Computed values

* Sr4NiO5 (Immm): r²SCAN+U density 5.29 g/cm³, energy above competing phases 30 meV/atom
* GaCo3V3Ge2(30-32) (P-62m): r²SCAN work function 4.41 eV
* V3SrNSe4 (Amm2): r²SCAN net moment 0.00 μB per atom
* V3Mg6Li23N16 (I-43m): r²SCAN density 2.39 g/cm³, energy above competing phases 94 meV/atom, cohesive energy 3.65 eV/atom, states at Fermi level 0.20 per eV per atom
* Ni5Pd30B4 (I4/m): PBEsol calculated band gap 0.00 eV
* Mn5GeO12 (Cmmm): r²SCAN+U largest atomic moment 2.54 μB, magnetisation 0.00 T, lead of parallel spins over the best other order -25.9 meV per magnetic atom
* La3Rh4Zn4 (Immm): r²SCAN net moment 0.00 μB per atom
* PdSO4 (C2/c): r²SCAN density 3.95 g/cm³, energy above competing phases 9 meV/atom, cohesive energy 4.10 eV/atom
* Pt6FeTm (P4/mmm): r²SCAN energy of formation -0.72 eV per atom
* BaSr5As3 (P1): r²SCAN energy of formation -1.11 eV per atom
* InScF6 (R-3): HSE06 calculated least direct gap 8.37 eV
* Bi3InZn3 (P3): r²SCAN+rVV10 density 8.30 g/cm³, energy above competing phases 21 meV/atom, cohesive energy 2.18 eV/atom, states at Fermi level 0.16 per eV per atom
* antifluorite Rb2Te (Fm-3m): r²SCAN+rVV10 volume 50.7 Å³ per atom
* NiO2 (Pnnm): r²SCAN+U largest atomic moment 1.66 μB, magnetisation 0.00 T, lead of parallel spins over the best other order -21.9 meV per magnetic atom
* GaKTe2 (I4/mcm): r²SCAN density 4.63 g/cm³, energy above competing phases -41 meV/atom, cohesive energy 2.90 eV/atom
* Cu3YO3 (Pnna): HSE06 energy of formation -1.62 eV per atom
* ScF3 (P2221): r²SCAN electronic permittivity by r2SCAN 2.51
* Cs2RuH8 (C2/c): r²SCAN energy to give off H2 0.37 eV per molecule, mass that the first step gives off as H2 0.90 %
* SbO5As (C2/c): r²SCAN calculated band gap 2.87 eV
* Ga18B11 (Pm): the learned potential PET-MAD, at its own relaxed structure and not DFT's volume in a learned potential, at its own relaxed structure 14.66 Å³ per atom, formation energy in a learned potential, at its own relaxed structures 0.192 eV per atom, energy above rivals in a learned potential, at its own relaxed structures 192 meV per atom
* Bi2GaSnTe6 (C2/m): r²SCAN+rVV10 net moment 0.00 μB per atom
* YBiCoO6 (P-1): r²SCAN+U+rVV10 energy of formation -1.77 eV per atom
* BaB2C4 (Ama2): HSE06 calculated band gap 0.00 eV
* CrZn2S4 (Fd-3m): r²SCAN+rVV10 largest atomic moment 2.12 μB, magnetisation 0.19 T, size of the spin polarisation at Fermi level 100 %, lead of parallel spins over the best other order 23 meV per magnetic atom